Simulation summary

GaBN2 (P3m1), +2% biaxial strain in the (0001) plane; MACE-MPA-0 (machine-learned potential); atomic volume 9.0 Å3/atom
orthorhombic SnPbSeTe (#25), +1.2% (001) biaxial strain; SOGGA; atomic volume 29.7 Å3/atom